Formula & System & Functional & Remark & Result \\
\hline
unsupported 8-cation-layer HfO$_{2}$ (011) slab cleaved from the monoclinic P21/c phase & bare slab subjected to a biaxial strain of +3% & one-shot HSE06 on r2SCAN+rVV10 orbitals and geometries & not checked against measurements; the k-mesh can miss a band edge & average ionization potential of the two surfaces 7.09 eV; EA (average of both surfaces) 1.65 eV; theoretical VBM–CBM gap (counting any surface states) 5.4 eV \\
unsupported 6-cation-layer ZrO$_{2}$ ($\bar{1}$11) slab cleaved from the monoclinic P21/c phase & with 2 adsorbed H$_{2}$O per face in a 44 Å² surface unit cell & one-shot HSE06 on r2SCAN+rVV10 orbitals and geometries & not checked against measurements; sensitive to the arrangement of H; the k-mesh can miss a band edge & average ionization potential of the two surfaces 7.34 eV; EA (average of both surfaces) 1.98 eV; theoretical VBM–CBM gap (counting any surface states) 5.4 eV \\
unsupported (010) nanosheet comprising 6 cationic layers of orthorhombic Pca21-Hf$_{0.5}$Zr$_{0.5}$O$_{2}$ & P along c, Hf and Zr ordered on alternate planes, F substituted for 1 O per 27 Å² on each face, 2 F per O removed & r2SCAN+rVV10 & not checked against measurements; the k-mesh can miss a band edge & average ionization potential of the two surfaces 8.95 eV; EA (average of both surfaces) 4.34 eV; theoretical VBM–CBM gap (counting any surface states) 4.6 eV \\
free-standing (001)-oriented anatase TiO$_{2}$ film (I41/amd, 2 cation layers thick) & zero adsorbate coverage & r2SCAN+rVV10 & the same calculation in HSE06 missed its lab check; the k-mesh can miss a band edge & depth of the bulk valence band maximum below the average of the two surface vacuum levels 6.65 eV \\
a free-standing (11-20) film of 2 cation layers cut from α (corundum, R-3c) Ga2O3 & indexed on a 5.0 × 5.0 × 13.4 Å cell, bare & r2SCAN+rVV10 & the same calculation in HSE06 missed its lab check; it may have no barrier to the lower form; only metastable; the k-mesh can miss a band edge & depth of the bulk valence band maximum below the average of the two surface vacuum levels 8.33 eV \\